tetragonal HfCuGe (I4/mmm) / r2SCAN+SOC (remark: The undoped crystal's own electrons and holes change the coefficient by 10 μV/K or more up to 10²¹ per cm³ at 300 K, up to 10²¹ at 600 K and up to 10²¹ at 900 K, and the second set's often at heavier doping and lower temperature too. Those values hang on the overlap, and on giving electrons and holes the same relaxation time. HSE06 gives these bands no gap) / Seebeck coefficient Sa of the undoped material at room temperature -1 μV/K / Seebeck coefficient Sa of the undoped material at 600 K -2 μV/K / Seebeck coefficient Sa of the undoped material at 900 K -3 μV/K / Seebeck coefficient Sc of the undoped material at room temperature 3 μV/K / Seebeck coefficient Sc of the undoped material at 600 K 7 μV/K / Seebeck coefficient Sc of the undoped material at 900 K 13 μV/K